DFT results

Q: What does HSE06 on r2SCAN geometries give for Pt_Si at the 60° perfect dislocation in Si (No. 227) (Burgers vector 1/2⟨110⟩, line along ⟨110⟩, glide plane (111), core structure: glide set, with a 5/7 ring and its core atoms paired along the line, one defect per 15.4 Å of line) (remark: the same calculation in r2SCAN missed its lab check)?
A: The binding energy to the dislocation (positive = attractive) at a Fermi level 0.23 eV above the VBM is 1.70 eV and the binding energy to the dislocation (positive = attractive) at a Fermi level 0.73 eV above the VBM is 1.82 eV.

Q: What does r2SCAN meta-GGA give for As on Ga's site at the Ga core of the 30° Shockley partial in GaAs (F-43m) (Burgers vector 1/6⟨112⟩, line along ⟨110⟩, glide plane (111), core structure: glide set, with its core atoms paired along the line, one defect per 16.0 Å of line) (remark: this method missed its lab check in Si; includes the potential of a charged line, which depends on the cell)?
A: The defect–dislocation binding energy at midgap EF, q = +2 at the core and q = +1 in the bulk, positive for attraction is 1.38 eV, the binding energy to the dislocation in charge state +2 (positive = attractive) is 1.64 eV and the binding energy to the dislocation in charge state +1 (positive = attractive) is 1.23 eV.

Q: What does r2SCAN meta-GGA give for S_C at the Si-core 90° Shockley partial in the basal plane of SiC (No. 186) (4H polytype, Burgers vector 1/3⟨1-100⟩, line along ⟨11-20⟩, glide plane (0001), core structure: glide set, with the double-period reconstruction, one defect per 12.3 Å of line) (remark: this method missed its lab check in Si)?
A: The binding energy to the dislocation (positive = attractive) at a Fermi level 0.48 eV above the VBM is 1.32 eV and the binding energy to the dislocation (positive = attractive) at a Fermi level 2.4 eV above the VBM is 1.52 eV.

Q: What does DFT (PBEsol) give for substitutional Zn (Mo site) at the 1/2⟨111⟩ dislocation of screw character in Mo (No. 229) (b = 1/2⟨111⟩, line direction ⟨111⟩, defect spacing of 8.1 Å along the line) (remark: the same calculation in r2SCAN missed its lab check in other metals)?
A: The binding energy to the dislocation (positive = attractive) is 0.57 eV.